Computed values

Within LAK, cubic Ca6HfS6Se2 (Fm-3m) (remark: doubtful: it includes the strain energy of another functional's geometry) is found to have an alloy formation enthalpy from the Fm-3m parent compounds Ca6HfS8 and Ca6HfSe8 of 16.37 meV/atom.